atomic Si on the N-terminated ε-TaN(10-11) surface (1.2 Si atoms/nm², most stable site) was studied in rev-vdW-DF2, where its vertical offset of Si above the highest atoms of the clean substrate equals 0.99 Å, its minimum Si–Ta interatomic distance equals 2.60 Å, its minimum Si–N interatomic distance equals 2.94 Å and its Bader charge on Si equals -0.61 e.
Within rev-vdW-DF2, Al-terminated γ-TiAl(110) with subsurface interstitial Si (indices of the four-atom cell, 1.5 Si atoms/nm², most stable site up to 2.15 Å deep) (remark: a whole plane shifted sideways, so it may depend on the slab's size; metastable, as a structure with a displaced host atom lies over 1 eV lower) is found to have a vertical offset of Si above the highest atoms of the clean substrate of -2.16 Å, a minimum Si–Al interatomic distance of 2.31 Å, a minimum Si–Ti interatomic distance of 2.36 Å and a Bader charge on Si of -2.19 e.